Simulation summary

When the 99Ru Mössbauer spectrum of Ru6ZnAl5 in Immm is calculated with r²SCAN, the average Mössbauer isomer shift (IS) referenced to ruthenium metal is -0.40 mm/s.

We ran r²SCAN+rVV10 on Cs2Li2PaSe4 in C2/m and found that its rigidity modulus is 17.9 GPa, its elastic modulus (E) is 45.1 GPa, its Poisson ratio is 0.26, its D_calc is 5.19 g/cm³, its K is 31.2 GPa and its universal elastic anisotropy index is 0.42.

We ran r²SCAN on CuPt4W in C2/m, monoclinic and found that its L* is 82, its CIELAB a* (+ red, − green) is 2, its color parameter b* is -1 and its CIELAB chroma C* is 2.

When Ni10GaB3 in Fm-3m is calculated with r²SCAN, the NN Ni–B separation is 2.04 Å and the NN Ni–Ga separation is 2.37 Å.

When Sc4La5Si4 in I4/m, tetragonal is calculated with r²SCAN, the Fermi-level DOS projected onto La 5d orbitals (per eV per La atom) is 0.63, the Fermi-level DOS projected onto La 4f orbitals (per eV per La atom) is 0.051, the Fermi-level DOS projected onto Sc 3d orbitals (per eV per Sc atom) is 0.56 and the Fermi-level DOS projected onto Si 3p orbitals (per eV per Si atom) is 0.13.

When GaAg3Br2F6 in C2/m, monoclinic is calculated with r²SCAN, the Br 4p PDOS per atom integrated over occupied states is 5.2, the barycentre of the filled part of the Br 4p band referenced to the Fermi energy is -2.59 eV, the F 2p PDOS per atom integrated over occupied states is 5.6 and the barycentre of the filled part of the F 2p band referenced to the Fermi energy is -3.24 eV.

We ran HSE06 on LiYPaSe4 in Imma and found that its calculated E_gap is 1.98 eV.

We ran r²SCAN on Al2Pd4Y3 in C2/m, monoclinic and found that its NN Pd–Al separation is 2.54 Å and its NN Y–Pd separation is 2.81 Å.

We ran r²SCAN+U on CrPtSbO6 in P4_2nm, tetragonal and found that its mean Pt Bader volume is 12.3 Å³, its mean Cr Bader volume is 7.7 Å³, its mean Sb Bader volume is 9.0 Å³ and its mean O Bader volume is 11.4 Å³.

When C21H15BiO6 in R3, rhombohedral is calculated with r²SCAN+rVV10, the mean H Bader volume is 6.4 Å³, the mean C Bader volume is 10.0 Å³, the mean Bi Bader volume is 18.4 Å³ and the mean O Bader volume is 15.5 Å³.

We ran r²SCAN on NiCo6Fe in Amm2, orthorhombic and found that its bare plasma frequency ω_pl is 6.18 eV, its square root of the mean-square Fermi velocity is 4.49 ×10⁵ m/s, its product of electrical resistivity ρ and carrier mean free path λ is 9.01 ×10⁻¹⁶ Ω m², its minimum unscreened plasma frequency is 6.14 eV, its ħω_p (max) is 6.22 eV and its electrical resistivity times electron mean free path (ρ·λ) for transport along the best axis is 8.12 ×10⁻¹⁶ Ω m².

We ran r²SCAN on YNiZnSi2 in I-4m2 and found that its avg. Bader charge (Y) is 1.68 e, its avg. Bader charge (Ni) is -0.49 e, its avg. Bader charge (Zn) is 0.02 e and its avg. Bader charge (Si) is -0.60 e.

We ran r²SCAN on Rh4Ca2Ge3Sb in P-4m2, tetragonal and found that its D(E_F) is 0.46 per eV per atom.

We ran r²SCAN on In2Au10Sr in Fmmm, orthorhombic and found that its Fermi-level DOS including spin-orbit effects is 0.29 per eV per atom.

We ran r²SCAN on SrCeZn4 in Imm2 and found that its electric field gradient (EFG) V_zz at strontium nuclei is -3.06 ×10²¹ V/m², its asymmetry parameter of the electric field gradient at Sr is 0.22, its abs(C_Q) for Sr is 22.6 MHz and its highest zero-field quadrupole resonance frequency of the Sr nuclei is 3.75 MHz.

We ran r²SCAN on Pt4Ru in R-3m, rhombohedral and found that its L* is 91, its CIELAB a* (+ red, − green) is 0.00, its color parameter b* is 3 and its CIELAB chroma C* is 3.

We ran r²SCAN on Tc2LaSi2B in P4/mmm, tetragonal and found that its Si 3p PDOS per atom integrated over occupied states is 2.7, its barycentre of the filled part of the Si 3p band referenced to the Fermi energy is -3.61 eV, its B 2p PDOS per atom integrated over occupied states is 2.3 and its barycentre of the filled part of the B 2p band referenced to the Fermi energy is -3.90 eV.

We ran r²SCAN on AgTh2 in I4/mcm, tetragonal and found that its spectral width of the hyperbolic regime is 0.00 eV and its average imaginary part of the interband relative permittivity (800–2500 nm) is 71.

When SnIr2Y6 in Immm, orthorhombic is calculated with r²SCAN, the Fermi-level DOS projected onto Y 4d orbitals (per eV per Y atom) is 0.61, the Fermi-level DOS projected onto Ir 5d orbitals (per eV per Ir atom) is 0.16, the Fermi-level DOS projected onto Sn 5s orbitals (per eV per Sn atom) is 0.017 and the Fermi-level DOS projected onto Sn 5p orbitals (per eV per Sn atom) is 0.10.

We ran r²SCAN on PbHg2O6S in P-1, triclinic and found that its electric field gradient (EFG) V_zz at lead nuclei is 13.1 ×10²¹ V/m², its asymmetry parameter of the electric field gradient at Pb is 0.46, its electric field gradient (EFG) V_zz at sulfur nuclei is -0.73 ×10²¹ V/m², its asymmetry parameter of the electric field gradient at S is 0.77, its abs(C_Q) for S is 1.22 MHz and its highest zero-field quadrupole resonance frequency of the S nuclei is 0.666 MHz.

When Sn4SbTe7 in P-3m1 is calculated with r²SCAN+rVV10, the average imaginary part of the interband relative permittivity (800–2500 nm) is 18.

We ran HSE06 on C22H4F8O2 in P-1, triclinic and found that its calculated min. direct gap is 2.73 eV and its calculated band gap including spin-orbit coupling is 2.54 eV.

We ran HSE06 on Tutton salt Tl2Mn(SeO4)2·6H2O and found that its calculated min. direct gap is 4.37 eV and its calculated band gap including spin-orbit coupling is 4.22 eV.

We ran r²SCAN+rVV10 on Cd2SbBr in I-42d, tetragonal and found that its effective mass of electrons in the (001) plane is 0.12 m₀ and its effective mass of electrons along the crystallographic c axis is 0.11 m₀.

We ran r²SCAN on ordered SrCu2Sb0.5As1.5 in P-4m2, tetragonal and found that its average imaginary part of the interband relative permittivity (800–2500 nm) is 14.

We ran HSE06 on ZrHf2S6 in C2/m, monoclinic and found that its calculated min. direct gap is 1.83 eV, its calculated band gap including spin-orbit coupling is 1.68 eV and its calculated SOC-corrected minimum direct gap is 1.81 eV.

We ran r²SCAN+rVV10 on Ca4YSe5 in I4/m and found that its D(E_F) is 0.25 per eV per atom.

We ran HSE06 on VFr2I6 in R-3m, rhombohedral and found that its calculated E_gap is 0.82 eV.

We ran r²SCAN on ordered Zr0.5Ti0.5PdSn in Pm, monoclinic and found that its formation energy relative to the convex hull is 11 meV atom⁻¹, its energy of cohesion is 4.92 eV/atom, its D_calc is 7.95 g/cm³ and its formation enthalpy with spin-orbit coupling is -0.737 eV/atom.

We ran r²SCAN+rVV10 on ScGdH2Cl4 in P-6m2, hexagonal and found that its electric field gradient (EFG) V_zz at gadolinium nuclei is 11.5 ×10²¹ V/m², its asymmetry parameter of the electric field gradient at Gd is 0.01, its abs(C_Q) for Gd is 352 MHz, its highest zero-field quadrupole resonance frequency of the Gd nuclei is 176 MHz, its electric field gradient (EFG) V_zz at scandium nuclei is 2.36 ×10²¹ V/m² and its asymmetry parameter of the electric field gradient at Sc is 0.00.

We ran r²SCAN+rVV10 on RbPu3I8 in R-3m and found that its saturation magnetic polarisation J_s is 0.36 T and its spin polarization of the density of states at the Fermi level is 100 %.

We ran r²SCAN on Ca4Al2N in I41/amd and found that its ρλ figure of merit along the worst transport axis is 103 ×10⁻¹⁶ Ω m².